Formula	Symmetry	Method	Remark	Incompressibility [GPa]
InGa2AlSb4	I-42m	SevenNet-0 (machine-learned potential)	-	41
Mo2CuB2	Immm	DFT (PBEsol)	-	296
ordered Zr0.5Ti0.5Si	Amm2	PET-MAD-S 1.6 (machine-learned potential)	-	135
HfZrC	Pmn2_1	DFT (PBEsol)	-	174
TiSnS4	I-4	DFT (PBEsol)	-	15
WIrRh2	Cmcm	PET-OMat-S (machine-learned potential)	-	310
FeCo4Mn	P3m1	DFT (PBEsol)	-	207
Li2InO2F	P-3m1	DFT (PBEsol)	-	88
MgCd2WO6	R3	PET-OMat-S (machine-learned potential)	-	124
Ba4SeS2Te	Pmmm	MACE-MPA-0 (machine-learned potential)	-	40
Pd5Li	Cmmm	DFT (PBEsol)	-	163
SrLiSi	P63/mmc	DFT (PBEsol)	-	36
HfZrTi8Mn2	P-1	DFT (PBEsol)	-	130
TlHBr2	I4/mcm	MACE-MPA-0 (machine-learned potential)	-	15
Cu2CdGeS2Se2	Fmm2	DFT (PBEsol)	-	73
Mg2TiSn	P4/mmm	DFT (PBEsol)	-	73
HfSn2S3Se3	P3m1	HSE06+D3(BJ)	-	43
Ni2As	Fm-3m	DFT (PBEsol)	-	172
CaNi2AgZn2	P-3m1	SevenNet-l3i5 (machine-learned potential)	-	70
Sr6Ag3AlSn2	C2	MACE-MPA-0 (machine-learned potential)	-	23
Rb2Fe3IrAs4	C222	PET-OMat-S (machine-learned potential)	-	40
CrMoRu	Imma	HSE12s	-	287
In2Ga3P4As	Imm2	PET-OMat-S+D3(BJ) (machine-learned potential)	-	70
Ta2NbGe2	P4/mbm	PET-OMAD-S (machine-learned potential)	-	184
CuNbF6	Fm-3m	DFT (LDA)	-	68
Ti2VSn	P4/mmm	DFT (PBEsol)	-	135
LaBi4AgS8	R3m	DFT (PBEsol)	-	49
ZrRh2Li	P4/mmm	hybrid DFT (HSE06)	-	154
Ag4Ge2Te5S	Cm	MACE-MPA-0 (machine-learned potential)	-	35
ordered HfZn0.5Cd0.5	P4/mmm	DFT (PBEsol)	-	113
Na3BiSb2Te6	C2/m	DFT (PBEsol)	doubtful: it relaxed to a cell whose proportions differ from the given one's by over 8%	31
TiPtO4	I4_1md	DFT (PBEsol)	-	244